First-principles data

elementary step CH3CHC* + * → CH2CHC* + H* on θ-CuAl2(001) with Al termination by RPBE//rev-vdW-DF2 -> barrier height from the adsorbed reactant to the transition state 1.04 eV